Computed values

1. Ta in hcp Ru at the symmetric tilt grain boundary with boundary plane (11-23) and rotation axis [1-100], substituting for Ru 1.7 Å from the boundary plane, one solute atom per 0.83 nm²: DFT-r2SCAN (remark: this method missed its lab check) E_seg relative to a substitutional site in bulk Ru (negative if bound) -0.32 eV